Computed values

compound  case  method  remark  ω_harm [cm⁻¹]  anharmonic wavenumber ν̃_anh (Morse approximation) [cm⁻¹]  harmonic wavenumber ν̃ of the deuterated analogue (D instead of H) [cm⁻¹]
otherwise H-covered Si(001)-2×1  band of the symmetric Si-H stretch of SiH3 bonded to Ge (one mode per cell) at the reacting site after the step SiH3CH3(g) → SiH3* + CH3* (at the two atoms of one dimer (bare Ge and bare Ge)), 2.4 nm² cell  r2SCAN+rVV10  the product may have lower forms  2199  2121  1564